When a Ga atom (bonded to 4 O; 3.91 Å from the defect) at an O vacancy with one H 2.2 Å away (charge -1; as H on metal; the missing O was bonded to 1 Ga and 2 Zn; the metals nearest to the vacant site are Zn at 1.6 Å, Ga at 1.7 Å, Zn at 1.7 Å, Zn at 2.7 Å and Zn at 3.3 Å) in amorphous InGaZnO4 is calculated with r²SCAN (remark: such values missed their lab check; a learned potential made the glass; it may ionize in a larger cell; metals trap two of the electrons, and in HSE06 such forms are almost never as stable as charge +1), the ⁷¹Ga quadrupolar coupling constant C_Q is -21.3 MHz and the asymmetry parameter of the nuclear quadrupole interaction is 0.14.
When outward diffusion of N at the Al/Ni-terminated NiAl(110) surface (the most weakly bound atom of an adsorbed layer of 5.7 N atoms/nm² (4 per cell), with the others left on the surface, from its most stable site 2.15 to 4.3 Å deep to that up to 2.15 Å deep) is calculated with BEEF-vdW + harmonic transition-state theory on rescaled rev-vdW-DF2 geometries and vibrations (remark: not checked against measurements), the decimal logarithm of the rate constant k in reciprocal seconds at 200 °C is 12.0, the decimal logarithm of the rate constant k in reciprocal seconds at 300 °C is 12.2 and the decimal logarithm of the rate constant k in reciprocal seconds at 400 °C is 12.3.
We ran harmonic transition-state theory on RPBE//rev-vdW-DF2 on dissociation of adsorbed MoO2Cl2 into MoO2Cl* and Cl* on Si-terminated MoSi2(112) (tetragonal phase) bearing 6.5 CH3 per nm² (1.24 nm² cell) (remark: the surface itself rearranges; the layer rearranges into a higher form than its reference, and a lower one may exist; it may split as it lands; the layer has a lower arrangement that the search missed; may include a further rebuilding of the surface; may be too fast, as any rise to the separated fragments isn't counted) and found that its log10(k1/s⁻¹), forward step, T = 200 °C is 11.3, its log10(k1/s⁻¹), forward step, T = 300 °C is 11.6 and its log10(k1/s⁻¹), forward step, T = 400 °C is 11.8.
When the exchange reaction MoCl5(g) + Al(N(CH3)2)3(g) → Mo(N(CH3)2)Cl4(g) + Al(N(CH3)2)2Cl(g) is calculated with transition-state theory with Eckart tunneling on ωB97M-V//ωB97X-D3(BJ) (remark: not checked against measurements; in ωB97M-V at 300 °C it's limited by collisions, so only an upper bound; overstated, as the saddle lies below the reactants), the log10 rate constant (cm3 molecule-1 s-1, 100 °C, high-P limit) is -9.7, the log10 rate constant (cm3 molecule-1 s-1, 200 °C, high-P limit) is -9.6, the log10 rate constant (cm3 molecule-1 s-1, 300 °C, high-P limit) is -9.6 and the log10 rate constant (cm3 molecule-1 s-1, 400 °C, high-P limit) is -9.5.
We ran HISS on a substitutional Pt impurity paired with a substitutional Se impurity in elemental silicon (net spin 0 μB at charge +2 and 1 μB at charge +1) (remark: from an extrapolated curve; such barriers missed their lab check, and real ones can be far lower) and found that its classical electron-capture energy barrier from the crossing of the configuration-coordinate curves, initial charge +2 is 1.36 eV.
We ran transition-state theory on r2SCAN+rVV10 on a single Co adatom on Al(111) with Mg in a quarter of its top layer (remark: not checked against measurements; the adatom is metastable, as it's lower once it enters or rearranges the surface; functionals disagree on its spin; the added element's arrangement is assumed) and found that its hopping rate per path in the easiest direction at 25 °C is 0.0027 s⁻¹, its hopping rate per path in the easiest direction at 100 °C is 3.1 s⁻¹, its hopping rate per path in the easiest direction at 250 °C is 9600 s⁻¹ and its hopping rate per path in the easiest direction at 400 °C is 820000 s⁻¹.
When a Ga dangling bond (backed by two As and one O) near the interface of Al2O3 on cation-terminated In0.5Ga0.5As(001) (0.5 Å into the In0.5Ga0.5As from interface 1, the upper cation-terminated (001) face of In0.5Ga0.5As against Al2O3, total charge 0, reaction: Ga• + H2 → Ga-H + H) is calculated with HISS (remark: one path at one site in one model; not checked against measurements), the ΔE(∞), reactants and products each at infinite separation is 1.35 eV.
When the first intermediate in the aqueous cleavage of the Si-N bond of Si(CH3)(NH2)2-NHSiH3 (a cluster model of SiCN) by two HF (3 further explicit waters, etchant at 1 mol/L, its parts already together, associative path; at this point: adduct) is calculated with B3LYP-D4/C-PCM, the distance between the central Si and the leaving N is 1.763 Å, the length of the new Si-F bond is 1.734 Å and the angle between the newly formed bond and the leaving-group bond is 90 °.
When the reaction SiH2Cl2(g) → SiH2Cl* + Cl* (dissociative adsorption; SiH2Cl goes to the Ge atom and Cl to the Sn atom) at neighbouring atoms of two dimers in one row (bare Ge and bare Sn) on otherwise H-covered Ge(001)-2×1 (2.56 nm² cell) is calculated with HSE06-D3(BJ)//r2SCAN+rVV10 (remark: r2SCAN+rVV10 missed its lab check on barriers), the Ea from the adsorbed state is 0.53 eV, the saddle-point energy relative to the separated reactants is -0.15 eV, the Ea,rev is 1.72 eV and the overall reaction barrier, maximum energy rise from any state to a subsequent state is 0.53 eV.
We ran binary-encounter-Bethe (BEB) theory on G0W0 levels//ωB97X-D3(BJ) on gaseous WOS2 (name: oxodisulfidotungsten) (remark: not checked against measurements) and found that its Maxwell-averaged electron ionisation rate coefficient ⟨σv⟩ at Te = 2 eV is 5.6e-16 m³/s, its Maxwell-averaged electron ionisation rate coefficient ⟨σv⟩ at Te = 3 eV is 4.3e-15 m³/s, its Maxwell-averaged electron ionisation rate coefficient ⟨σv⟩ at Te = 5 eV is 2.5e-14 m³/s and its Maxwell-averaged electron ionisation rate coefficient ⟨σv⟩ at Te = 10 eV is 1.2e-13 m³/s.
We ran ωB97M-V/C-PCM//B3LYP-D4 on the Sn-O hydrolysis step in acidic wet etching of SnO2 (modeled by the Sn(OH)3-OSn(OH)3 cluster) with aqueous H3O⁺ (2 further explicit waters, etchant at 1 mol/L, hydrolysis) (remark: this method missed its lab check; rough, as its top isn't a saddle; the metal has fewer neighbors than in many solids, so may react far more easily than its film; the metal may hold too few waters; ωB97M-V's barriers on metals are below measured ones; forms with a further bridge, which can be much lower, were left out) and found that its effective activation Gibbs energy at 25 °C (maximum rise above the lowest preceding minimum, reactants included) is 62.5 kJ mol⁻¹ and its decadic logarithm of the Eyring–Polanyi rate per bond in s⁻¹ at 25 °C with etchant at 1 mol dm⁻³ is 1.9.
When the gas-phase silylation Cu(iPr-amd) + Si2Cl6 → Cu(SiCl3) + SiCl3N(C(CH3)(NCH(CH3)2))(CH(CH3)2) (iPr-amd: N,N'-diisopropylacetamidinate) is calculated with ωB97X-D3(BJ), the entropy of reaction at 298 K and 1 bar is -9.9 J/(mol K) and the ZPE contribution to the enthalpy of reaction is 7.0 kJ mol⁻¹.
When a bilayer of HfSSe (S-Hf-Se from the bottom) midway between AbC AcB and AbC BaC stacking (sites lettered from the bottom, anions in capitals) is calculated with rev-vdW-DF2 (remark: not checked against measurements), the out-of-plane potential difference (top minus bottom, in vacuum) is -33.1 mV.
We ran RPBE//rev-vdW-DF2 on dissociation of adsorbed Si2H6 into 2 adsorbed SiH3 on Ru(10-15) at a Si precoverage of 5.9 nm⁻² (1.35 nm² cell) (remark: not checked against measurements; an adsorbate has partly split; an adsorbed state may be short-lived; it may split as it lands) and found that its energy change of the surface reaction, each species adsorbed on its own is -1.44 eV.
When the reaction cyclo[CH2CHCHCHCHCHCHCH]* + O* → cyclo[CCHCH2CHCHCHCHCH]* + OH* on Rh(100) is calculated with r2SCAN+rVV10//rev-vdW-DF2 (remark: not checked against measurements), the energy change of the surface reaction, each species adsorbed on its own is 0.18 eV.
We ran HSE06 on As on C's site next to Be on C's site in C in Fd-3m (in its lowest form at each charge) and found that its ΔE^f (q = 0, hydrostatic, ΔV/V0 = -1.5%) is 563 meV, its ΔE^f (q = 0, hydrostatic, ΔV/V0 = +1.5%) is -554 meV, its ΔEf at -2% biaxial strain in the (001) plane, lowest-energy defect orientation, q = 0 is 1297 meV, its ΔEf at +2% biaxial strain in the (001) plane, lowest-energy defect orientation, q = 0 is -1322 meV, its formation enthalpy change of the defect in charge state 0 with uniaxial loading along [110] to -1% strain, preferred orientation is 244 meV and its formation enthalpy change of the defect in charge state 0 with uniaxial loading along [110] to +1% strain, preferred orientation is -396 meV.
When the (243) surface of Co in Fm-3m (unreconstructed, vicinal to (111)) is calculated with PBEsol (remark: not checked against measurements), the work function φ is 4.67 eV. Measurements on Co (fcc, Fm-3m) find a work function of 5 eV.
When the reaction O-H* + Sn(NMe2)4 → O-Sn(NMe2)3* + HNMe2 (first ligand exchange) on hydroxylated m-HfO2 ((-111)) with surface densities of 2.3 terminal OH, 2.3 bridging OH and 2.3 H2O per nm² (1.31 nm² cell) is calculated with rev-vdW-DF2//r2SCAN+rVV10 (remark: not checked against measurements), the ΔE_ads before reaction (negative if bound) is -1.07 eV, the energy change on going from the separated reactants to the separated products is -0.13 eV, the reaction energy from separated reactants to separated products, best site found is -1.45 eV, the reaction energy excluding product desorption (separated reactants to adsorbed products) is -1.09 eV and the desorption energy E_des (gaseous product) is 0.96 eV.
We ran HSE06 on r2SCAN geometries on an In atom (bonded to 6 O; 3.70 Å from the defect) at an O vacancy holding one H (charge +1; as H on metal; the missing O was bonded to 2 Ga and 1 Zn; nearest metals Ga at 1.8 Å, Zn at 1.9 Å, Ga at 2.8 Å, Ga at 3.2 Å and In at 3.5 Å) in amorphous indium gallium zinc oxide with an atomic ratio of In:Ga:Zn = 10:1:1 (remark: such values missed their lab check, which had only other elements; a learned potential made the glass) and found that its ¹¹⁵In quadrupolar coupling constant C_Q is 177 MHz.
We ran r2SCAN+rVV10//rev-vdW-DF2 on Al(C2H5)F adsorbed on Al-terminated D023-ZrAl3(110) (remark: the same calculation in rev-vdW-DF2 missed its lab check) and found that its reaction energy to form it from solid aluminum and gaseous CH4, HF and H2 is -1.16 eV.
When Al on Y's site next to a vacancy of Y in cubic Y2O3 in Ia-3 (charge -3, on the Y site with 6 O at 2.28 Å and the Y site with 6 O at 2.25 to 2.33 Å) is calculated with r²SCAN, the O Bader charge (one atom, 3.4 Å from the defect center) is -1.44 e, the O Bader charge (one atom, 3.5 Å from the defect center) is -1.57 e, the O Bader charge (one atom, 3.9 Å from the defect center) is -1.43 e, the O Bader charge (one atom, 4.1 Å from the defect center) is -1.42 e, the O Bader charge (one atom, 4.2 Å from the defect center) is -1.42 e and the Y Bader charge (one atom, 4.4 Å from the defect center) is 2.19 e.
When an O atom (bonded to 2 In and 1 Ga; 3.49 Å from the defect) at an O vacancy (charge +2; the missing O was bonded to 2 In and 1 Zn; nearest metals In at 2.3 Å, Zn at 2.6 Å, Zn at 2.8 Å, In at 2.9 Å and Zn at 3.2 Å) in amorphous indium gallium zinc oxide with an atomic ratio of In:Ga:Zn = 2:1:2 is calculated with r²SCAN (remark: not checked against measurements; a learned potential made the glass; without the cell's charged background, about 0.2 eV higher per unit of positive charge; with the core hole its sign may differ), the initial-state O 1s core-level shift (CLS) from the mean O binding energy in the defect-free film is 0.46 eV and the initial-state O 1s core-level shift (CLS) from the same atom's binding energy in the pristine structure is 0.05 eV.
When a substitutional Sc impurity at the Ga site paired with a substitutional Zn impurity at the Ga site in gallium mononitride (charge 0, spin 1/2, about Cs symmetry, nucleus: Ga with 4 N at 1.93 to 1.96 Å, 1.95 Å from the atom with the most spin) is calculated with HSE06, the ⁶⁹Ga quadrupolar coupling constant CQ is 12.8 MHz, the nuclear quadrupole coupling asymmetry η is 0.47, the N↑ − N↓ in the atom's Voronoi cell is -0.007 electrons, the atomic s spin population ρs (PAW sphere) is -0.005 electrons, the integrated p spin density inside the atomic PAW sphere is -0.008 electrons and the integrated d spin density inside the atomic PAW sphere is 0.007 electrons.
We ran RPBE on r2SCAN geometries on an excess P atom in non-crystalline Zr41Si11N48 (relaxed from the largest voids, mean over sites) (remark: the same calculation in r2SCAN missed its lab check; a learned potential made the glass; single hops understate the barrier to diffusion) and found that its Em of the easiest single hop is 0.87 eV and its dissolution energy at the saddle point of the lowest-barrier hop, relative to bulk P is 0.78 eV.
When gaseous Nb(NtBu)Cl2 (name: (tert-butylimido)dichloroniobium) is calculated with binary-encounter-Bethe (BEB) theory on G0W0 levels//ωB97X-D3(BJ) (remark: not checked against measurements), the 10 eV total electron ionisation (EI) cross-section is 0.188 Å², the 12 eV total electron ionisation (EI) cross-section is 0.847 Å², the 15 eV total electron ionisation (EI) cross-section is 3.92 Å², the 20 eV total electron ionisation (EI) cross-section is 9.94 Å², the 30 eV total electron ionisation (EI) cross-section is 18.0 Å² and the 50 eV total electron ionisation (EI) cross-section is 24.3 Å².
When a C dangling bond with three Si back bonds near the interface of SiO2 on 4H-SiC{0001} polar faces (0.8 Å into the 4H-SiC from interface 2, the C face, (000-1), of 4H-SiC against SiO2, total charge +1, reaction: among the atoms of C-H + H on an anion, a step that breaks O-H and forms C-H) is calculated with HISS (remark: one path at one site in one model; the same calculation in HSE06 missed its lab check), the reaction energy to the final state, referenced to neutral DB + free H2 molecule + h⁺ at EV of 4H-SiC is -2.20 eV.
When magnesium aluminium oxide in Fd-3m (spinel structure, in shear on (111) along [1-10], other stresses relaxed) is calculated with PBEsol (remark: the same calculation in r2SCAN missed its lab check; in r2SCAN an instability sets in before the peak), the ideal shear strength (ISS) taken as the first peak in true stress is 17.7 GPa.
When a C atom (bonded to 2 H, N and C; one of 6 alike) of intact adsorbed Ta(NtBu)(NEt2)3 on bare Ir(111) surface (coverage 0.63 per nm²) is calculated with PBEsol ΔSCF on r2SCAN+rVV10 geometries (remark: its lab check passed, but had no case like this), the C 1s core-level binding energy relative to EF (calibrated against one experimental peak) is 284.87 eV.
We ran HSE06 at r2SCAN's lattice on a substitutional N impurity at the O site paired with the Zn self-interstitial in zinc monoxide (charge +1, C1 symmetry, local vibrational mode: the 3rd highest of 3 found about its light atoms, mostly of atoms other than the defect's N, in a phonon gap) (remark: its lab check passed, but had no case like this) and found that its harmonic vibrational frequency is 292 cm⁻¹.
When a shorted capacitor of tetragonal (P4mm) KNbO3 (001) between V(001) electrodes (16 cation planes thick, ending in NbO2 below and KO above, bcc V strained to fit the film, abrupt single-domain model, polarized away from the top interface, reached by spontaneous reversal from the opposite polarity, planes counted from the interface that the polarization points away from) is calculated with r2SCAN+rVV10 (remark: not checked against measurements; the electrode is strained by up to 5.8%), the out-of-plane polar offset Δz(cation–anion) at cation plane 1 is 0.46 Å, the out-of-plane polar offset Δz(cation–anion) at cation plane 2 is 0.19 Å, the out-of-plane polar offset Δz(cation–anion) at cation plane 3 is 0.16 Å, the out-of-plane polar offset Δz(cation–anion) at cation plane 4 is 0.19 Å, the out-of-plane polar offset Δz(cation–anion) at cation plane 5 is 0.13 Å and the out-of-plane polar offset Δz(cation–anion) at cation plane 6 is 0.18 Å.
We ran r2SCAN+rVV10 on the band of the bend of OH bonded to Si (mixed with the Si-O stretch of OH bonded to Si; motion of the slab's own bonds; the lower in wavenumber of 2 such; 2 modes per cell) at the reacting site after the step O-SiMe3* + AlCl3 → O-AlCl2* + SiMe3Cl (earlier: SiMe3(NMe2) binds at O-H and loses NMe2 as HNMe2) on (101) surface of α-cristobalite SiO2 with 4.9 Q³ silanols/nm² (1.6 nm² cell) (remark: the product may have lower forms) and found that its proportion of the band due to the named motion is 49 %.
When a Si₂Ge-back-bonded Ge dangling bond near the interface of SiO2 with strain-free Si0.5Ge0.5(001) (1.4 Å into the Si0.5Ge0.5 from interface 1, total charge +1, reaction: Ge-H + H on an anion → bare Ge + H2) is calculated with HSE06 (remark: one path at one site in one model; the reactants have a lower arrangement; this method missed its lab check), the relative IS energy (reference: neutral dangling bond alone + H2 gas + hole at Ev of Si0.5Ge0.5) is 0.39 eV.